DFT results

[rev-vdW-DF2] h-BN (P63/mmc), -3% uniaxial strain along [1-100]: strain energy per atom = 21.97 meV atom⁻¹, uniaxial stress (tension positive) = -26.32 GPa